PBE+D3 gives B4P3N [P-43m] a lowest Γ-point phonon frequency excluding acoustic modes (imaginary reported as negative) of 335.6 cm-1.